Simulation summary

Calculations on MgZr2In (space group P4/mmm) with r2SCAN yield a volume per atom of 21.8 Å3/atom.

Calculations on PtCu3 (space group Pm-3m) with PET-OMat-S (machine-learned potential) yield a volume per atom of 12.8 Å3/atom.

Calculations on IrRh2Al3 (space group P4/mmm) with HSE06 yield a calculated band gap of 0.00 eV.

With HSE06, we obtain for Zr4Ag (space group I4/mmm) a formation energy of -0.02 eV per atom.

With MS-PBEl, we obtain for Ru2BC (space group P-6m2) (1/1 superlattice) an electronic density of states near the Fermi level (within about 0.4 eV) of 0.334 states/eV per atom.

Calculations on BaEuZn4Si3Ge (space group Cm) (2/2 superlattice) with MACE-MPA-0 (machine-learned potential) yield a Voigt–Reuss–Hill shear modulus of 36.65 GPa, a Young's modulus (Voigt–Reuss–Hill average) of 90.28 GPa, a Poisson's ratio νH in the Hill approximation of 0.232, a polycrystalline longitudinal elastic wave velocity vl of 4.248 km/s, a speed of sound (shear waves, polycrystal) of 2.511 km/s and a Debye characteristic temperature from elastic data of 304.0 K.

Calculations on KNaCu2TeSe (space group P-3m1) (2 + 2 superlattice) with TASK yield an electron band mass of 0.18 mₑ.

With PBEsol, we obtain for Nb3V3Ru2 (space group Amm2) (1/1 superlattice) a formation energy of -0.18 eV per atom.

With r2SCAN+SOC, we obtain for Mg2TaPt3 (space group P4/mmm) (remark: doubtful: it includes the strain energy of another functional's geometry) a formation energy of -0.79 eV per atom.

Calculations on Cu2AlInBr8 (space group C2) (1/1 superlattice) with LDA yield a calculated band gap of 1.41 eV.

With LDA, we obtain for ZnSiSbAs (space group I212121) (1/1 superlattice) (remark: doubtful: it includes the strain energy of another functional's geometry) a formation energy of -0.02 eV per atom.

Calculations on Pb2Cd2S3Se (space group R3m) with PBEsol yield a volume per atom of 23.2 Å3/atom.